Computed values

Calculations on Nb3CuRh2 (C2/m) with r²SCAN yield a mean Rh–neighbor distance (12 nearest neighbors) of 2.788 Å and a mean Cu–neighbor distance (12 nearest neighbors) of 2.791 Å.